Simulation summary

- Al (P31m), neutral Al vacancy (site 1 of 4), 54-atom cell, from the pure elements: HSEsol (remark: doubtful: it includes the strain energy of another functional's geometry) E$_{form}$ 0.6 eV